Computed values

A surface Ta atom (bonded to 5 N, and to C of the adsorbate; 0.5 Å below the adsorbate-free surface's top heavy atom) beside reacted CF4 (split into CF2 (on Ta) and 2 × F (on Ta)) on distorted, bare (100) slab of cubic TaN (adsorbate coverage of 0.65 per nm²) was studied in r2SCAN+rVV10 (remark: the thin slab distorts; the surface is metastable, as it has a lower form; other products may be lower), where its length of the shortest tantalum–nitrogen bond equals 2.20 angstrom, its Ta-N bond length (max) equals 2.37 angstrom and its Ta–C bond length to the adsorbate equals 2.09 angstrom.
the aqueous half-reaction [MoF3(OH)2(H2O)]⁻ + H⁺ + e⁻ ⇌ [MoF3(OH)(H2O)2]⁻ was studied in r2SCAN-D4/SMD//B3LYP-D4 with no outer waters (remark: the same calculation in ωB97M-V/SMD missed its lab check; the method's mean absolute error on like measurements is 0.26 V), where its standard electrode potential relative to the standard hydrogen electrode (SHE) equals -0.76 V.
Within RPBE ΔSCF on r2SCAN+rVV10 geometries, a C atom (bonded to 3 H and C; C-C 1.51 Å) of intact adsorbed acetone on clean Mo(110) (adsorbate coverage of 0.89 per nm²) is found to have a C 1s core-level binding energy (CLBE, Fermi-level reference, aligned to one measured peak) of 284.60 eV.
An I atom (bonded to C, and to 2 Cu of the surface) of intact adsorbed EtI on clean Cu(111) (adsorbate coverage of 1.14 per nm²) was studied in PBEsol ΔSCF on r2SCAN+rVV10 geometries (remark: its lab check passed, but had no case like this), where its I 3d5/2 core-level binding energy (CLBE, Fermi-level reference, aligned to one measured peak) equals 620.41 eV.
Within r2SCAN+rVV10 on rescaled r2SCAN geometries, the B–vacancy complex in cubic Ir in Fm-3m, No. 225 (equilibrated vacancies, P_B2H6 = P_H2 = 1 bar, provided no compound phase forms) (remark: not checked against measurements; beyond the dilute limit, so only a formal value) is found to have a base-10 logarithm of the solid solubility of boron at 800 °C in atoms per matrix atom of -0.5.
a threefold-coordinated Ga atom with one dangling bond and three N neighbours, near the interface between SiO2 and GaN(1-100) (0.7 Å into the GaN from interface 2, total charge 0, reaction: Ga• + H2 → Ga-H + H) was studied in r2SCAN+rVV10 (remark: one path at one site in one model; the end was held apart, and is no minimum; not checked against measurements), where its final-state energy relative to the isolated neutral dangling bond and gas-phase H2 equals 1.18 eV.
an isolated Ag adatom on free-standing 1H-phase monolayer MoS2 with one S vacancy in the top surface, strained biaxially by +6% (tensile) (landing site for approach from below) was studied in r2SCAN+rVV10, where its Ag Bader charge equals 0.54 e, its Hirshfeld-partitioned spin magnetization on Ag equals 0.02 μB, its total magnetic moment equals 1 μB, its shortest Ag–S distance d_min equals 2.55 angstrom and its shortest Ag–Mo distance d_min equals 3.00 angstrom.
a single Rh adatom at an A step (with a square microfacet), with Sb in every second site of its edge, of Rh(111) was studied in transition-state theory on RPBE with PBEsol's prefactor (remark: the same calculation in r2SCAN+rVV10 missed its lab check on barriers; the adatom is metastable, as it's lower once it enters or rearranges the surface; the added element's arrangement is assumed; only a scale, as the barrier is under 3 kT), where its Γ_hop per path on the terrace at 400 °C equals 1.7e+11 s⁻¹.
Within ωB97M-V//ωB97X-D3(BJ), the gas-phase dissociation WCl3Br2⁺ → WCl3Br + Br⁺ (remark: not checked against measurements; far from the other functionals) is found to have a dissociation energy D_0 of 4.93 eV.
the reaction SiH3N(CH3)2* → SiH2N(CH3)2* + H* on Ni-terminated δ-Ni2Si(100) (axes b < a < c) was studied in rev-vdW-DF2 (remark: this method missed its lab check; it probably has a faster way to split), where its Ea from the adsorbed reactant equals 0.16 eV and its ETS relative to the gas-phase reactant equals -2.10 eV.
Within HSE06-D3(BJ)//r2SCAN+rVV10, the etch step HBr(g) → Br (on 1 Mo) + H (on 2 Mo) (HBr splitting its H-Br bond, starting over Mo and S) on monolayer MoS2, with one top S in 16 missing (1.40 nm^2 surface supercell) (remark: not checked against measurements) is found to have an activation barrier relative to the adsorbed state of 0.63 eV, a transition-state energy relative to the separated reactants of 0.22 eV, a reverse activation barrier, Ea,rev of 0.70 eV and an overall activation energy, taken as the largest climb from any state to a later one of 0.63 eV.
Within ωB97M-V/SMD//B3LYP-D4 with no outer waters, [Al(HP2O7)(OH)(H2O)3]⁻ in aqueous solution (octahedral, singlet, ligand bound by 2 phosphoryl O, protonated at phosphoryl O; ligand, in any protonation state: pyrophosphate) is found to have a lowest Wiberg bond order from Al to the ligand's phosphoryl O of 0.43, a highest Wiberg bond order from Al to the ligand's phosphoryl O of 0.46, an Al–OH Wiberg bond index of 0.50, a min. Al–O(aqua) Wiberg bond order (WBO) of 0.33 and an Al–H₂O Wiberg bond order (highest value) of 0.34.